Computed values

MoSi2 (P6222, no. 180), C40 crystal, stretched in the [0001] direction, cell otherwise free to relax; r2SCAN (remark: treated as a metal, though r2SCAN gives it a small gap); bond length d of the most stretched Si–Si pair at a tensile strain of 12.5% 2.778 Å
HfSi2 (Cmcm, no. 63), C49 structure, axes c < a < b, in tension along [100], other stresses relaxed; r2SCAN; bond length d of the most stretched Si–Si pair at a tensile strain of 0% 2.580 Å; bond length d of the most stretched Si–Si pair at a tensile strain of 1% 2.590 Å; bond length d of the most stretched Si–Si pair at a tensile strain of 2.5% 2.605 Å; bond length d of the most stretched Si–Si pair at a tensile strain of 5% 2.630 Å; bond length d of the most stretched Si–Si pair at a tensile strain of 7.5% 2.657 Å; bond length d of the most stretched Si–Si pair at a tensile strain of 10% 2.683 Å